DFT results

- gaseous ZrCpCl, name: chloro(cyclopentadienyl)zirconium: binary-encounter-Bethe (BEB) theory on Hartree-Fock orbitals with an ωB97M-V threshold (remark: not checked against measurements; Hartree-Fock's electronic state may differ from DFT's) peak electron-impact TICS 18.8 Å², electron impact energy at maximum σ_ion 69 eV
- AlClI2* → AlI2* + Cl* on the Al-terminated Al3Ti(110) surface: rev-vdW-DF2 (remark: this method puts whole depositions too far uphill) reaction energy at infinite separation of the adsorbed species 0.12 eV
- gaseous TaS⁺, triplet, cation of: tantalum monosulfide: B2GP-PLYP-D3(BJ)//ωB97X-D3(BJ) (remark: the singlet is spin-contaminated, so the true gap is probably about twice this; a ground state's spin is unsure) ΔE(triplet → singlet) excluding zero-point energy 0.06 eV
- CNH2* → CNH* + H* on the Al-terminated RuAl(100) surface: harmonic transition-state theory on optB88-vdW//rev-vdW-DF2 (remark: the same calculation in rev-vdW-DF2 missed its lab check on barriers) log10 of the forward rate coefficient in s⁻¹ at 200 °C 5.7, log10 of the forward rate coefficient in s⁻¹ at 300 °C 7.0, log10 of the forward rate coefficient in s⁻¹ at 400 °C 7.9, log10 of the backward rate constant in site⁻¹ s⁻¹ at 300 °C and unit coverages 1.2
- the gas-phase dissociative electron attachment e⁻ + ClF2 → ClF⁻ + F: ωB97M-V//ωB97X-D3(BJ) (remark: not checked against measurements) 0 K thermochemical limit for the reaction -1.62 eV
- clean TiN(100) surface, reaction Ru(EtCp)(dmpd) → Ru(dmpd)* + EtCp* (Ru(EtCp)(dmpd) = (2,4-dimethylpentadienyl)(ethylcyclopentadienyl)ruthenium) at a full inhibitor layer of trimethoxy(propyl)silane (bound by Si(nPr)(OMe)3 → SiC5H13O2* + CH3O*; 1.7 per nm²), 1.78 nm² cell, gas at 10 Pa: transition-state theory on rev-vdW-DF2//r2SCAN+rVV10 (remark: not checked against measurements; from a constrained structure, not a true saddle; its electronic state is in doubt; with estimated vibrations) activation energy for reaction out of the adsorbed state from the Arrhenius equation at 250 °C 3.39 eV, log10[k(250 °C)/s⁻¹] for the adsorbed precursor state reacting -18.8, log10 of the forward turnover frequency in s⁻¹ at 250 °C, neglecting the reverse reaction -29.3
- wurtzite aluminum nitride, B_Al–C_N pair, charge -1, atom: C with 1 B at 1.63 Å and 3 Al at 1.94 to 1.95 Å, part of the defect: r2SCAN QTAIM atomic charge of C in the ground state -2.80 e
- atomic H adlayer on Ir(111), 1.03 nm² cell: r2SCAN+rVV10//rev-vdW-DF2 E_f per adsorbate at 15.5 nm⁻² (average, referenced to H2(g)) -0.54 eV, E_f per adsorbate at 17.4 nm⁻² (average, referenced to H2(g)) -0.51 eV, E_f per adsorbate at 21.3 nm⁻² (average, referenced to H2(g)) -0.45 eV, E_f per adsorbate at 23.3 nm⁻² (average, referenced to H2(g)) -0.42 eV
- the gas-phase dissociative ionization e⁻ + Ge(OH)(OiPr) → Ge(OiPr)⁺ + OH + 2 e⁻: r2SCAN-D4//ωB97X-D3(BJ) (remark: not checked against measurements) 0 K thermochemical limit for the reaction 10.78 eV
- H interstitial near the amorphous HfO2/amorphous InGaZnO4 interface, 1.3 Å into the amorphous HfO2 from interface 1, bonded to 1 O at charge +1, bonded to 2 Hf at charge -1, Fermi level at the VBM of amorphous InGaZnO4, against H2 molecules: HISS (remark: one site in one model; includes a wider rearrangement of the stack; its depth differs with its charge; not checked against measurements) formation energy for a defect charge of -1 4.62 eV
- trigonal tantalum hemicarbide (Ta2C) (P-3m1), Ag diffusing by the vacancy mechanism, on Ta's site, paired with a vacancy of Ta: r2SCAN (remark: not checked against measurements) solute–vacancy binding energy (positive = attractive) 1.06 eV
- SiO2 (amorphous), one H2 molecule, at one cell's lowest site, centred 3.12 Å from the nearest atom of the undisturbed glass, closest contact H to O 2.80 Å: PBE0-D3(BJ) on r2SCAN+rVV10 geometries (remark: not checked against measurements; a learned potential made the glass) solution energy (relative to the free gas, negative if bound) -0.14 eV
- amorphous In-Ga-Zn oxide (In:Ga:Zn = 4:2:3), Ga atom (bonded to 5 O; 2.76 Å from the defect) at interstitial H (charge +1; as a hydroxyl; nearest metals Ga at 2.4 Å, In at 2.7 Å, Ga at 2.8 Å, In at 2.8 Å and In at 2.8 Å): HSE06 on r2SCAN geometries (remark: such values missed their lab check; a learned potential made the glass) ⁷¹Ga quadrupole coupling C_Q (eQV_zz/h) -22.0 MHz
- hexagonal pentatitanium trisilicide (Ti5Si3) (P6_3/mcm), r2SCAN structure: r2SCAN ballistic conductance per unit area across the (0001) plane 0.398 ×10¹⁵ S/m², ballistic conductance per unit area across the (10-10) plane 0.281 ×10¹⁵ S/m², ballistic conductance per unit area across the (11-20) plane 0.279 ×10¹⁵ S/m², ballistic conductance per unit area across the (10-11) plane 0.375 ×10¹⁵ S/m²
- amorphous mixed oxide of indium, gallium and zinc in the atomic proportions 1:3:6, O atom (bonded to 1 In, 1 Ga and 2 Zn at 1.84 to 2.19 Å), defect-free, quenched sample 1: r2SCAN (remark: such values missed their lab check; a learned potential made the glass; the sign means little, as η is near 1) ¹⁷O quadrupolar coupling constant C_Q -3.76 MHz, quadrupolar asymmetry 0.98
- cubic copper (Cu) (Fm-3m), W_Cu: r2SCAN (remark: not checked against measurements) W defect formation energy (reference: elemental bulk W) 2.23 eV
- bond scission of adsorbed SiCH3 that gives CH3* and Si* on ruthenium (0001): harmonic transition-state theory on optB88-vdW//rev-vdW-DF2 (remark: the same calculation in rev-vdW-DF2 missed its lab check on barriers) log10 of the forward rate coefficient in s⁻¹ at 200 °C 0.5, log10 of the forward rate coefficient in s⁻¹ at 300 °C 2.6, log10 of the forward rate coefficient in s⁻¹ at 400 °C 4.0, log10 of the backward rate constant in site⁻¹ s⁻¹ at 300 °C and unit coverages 6.5
- MeOH adsorbed on bare monoclinic HfO2(001), coverage 0.95 per nm², reacted: split into CH3O (on Hf) and H (on O), 1 O-H bond opened: RPBE-D3//r2SCAN+rVV10 (remark: the surface is metastable, as it has a lower form; other products may be lower) adsorption energy of the reacted state relative to the gas-phase molecule (negative if exothermic) -2.26 eV
- V3GeC (Cmcm), r2SCAN structure, axes a < c < b: PBEsol mean Fermi velocity vF 2.80 ×10⁵ m/s
- a shorted capacitor of wurtzite GaN (0001) between Si-ended CoSi2(111) electrodes, 8 cation planes thick, fluorite-type CoSi2 strained to fit the film, abrupt single-domain model: HSE06 band edges on the r2SCAN+rVV10 line-up (remark: this method missed its lab check; an electrode reconstructed; a band edge is near the Fermi level in r2SCAN+rVV10, so carriers may spill into the film; in GaN, electron barriers came out too high and hole barriers too low) electron SBH at the interface on the tail side of the polarization vector 0.62 eV, electron Schottky barrier height with polarization pointing toward the interface 1.54 eV, hole Schottky barrier height with polarization pointing away from the interface 2.61 eV, hole SBH at the interface on the head side of the polarization vector 1.69 eV
- TaI3 adsorbed on Si-terminated TaSi2(10-12): optB88-vdW//rev-vdW-DF2 (remark: the same calculation in rev-vdW-DF2 missed its lab check on binding energies; the surface itself rearranges) ΔG of adsorption at 200 °C and a pressure of 10 Pa, harmonic adsorbate model -3.44 eV, ΔG of adsorption at 300 °C and a pressure of 10 Pa, harmonic adsorbate model -3.13 eV, ΔG of adsorption at 400 °C and a pressure of 10 Pa, harmonic adsorbate model -2.82 eV
- bare Si(100) slab with p(2×2) dimer buckling, C atom (bonded to 3 C and N) of intact adsorbed tBuNH2, coverage 0.85 per nm²: r2SCAN ΔSCF on r2SCAN+rVV10 geometries (remark: not checked against measurements) core-level C 1s binding-energy shift (relative to C bonded to N and 3 C in gaseous tBuNH2) 0.55 eV, initial-state part of the C 1s shift (relative to C bonded to N and 3 C in gaseous tBuNH2) 2.23 eV, final-state (screening) part of the C 1s shift (relative to C bonded to N and 3 C in gaseous tBuNH2) -1.68 eV
- the aqueous equilibrium [CeF4(H2O)4]⁻ + F⁻ ⇌ [CeF5(H2O)]²⁻ + 3 H2O: PBE0-D3(BJ)/SMD//B3LYP-D4 with 12 explicit outer waters (remark: the same calculation in ωB97M-V/SMD missed its lab check; the method's mean absolute error on like measurements is 2.2 log units) decadic logarithm of the complexation constant at 25 °C 0.3
- the reaction AlH3Cl* → AlH2Cl* + H* on Al/Sc-terminated Al3Sc(111): optB88-vdW//rev-vdW-DF2 (remark: the same calculation in rev-vdW-DF2 missed its lab check; the saddle has no imaginary mode on a rigid slab; the saddle is mainly another motion than the bond's breaking) activation barrier relative to the adsorbed reactant 0.05 eV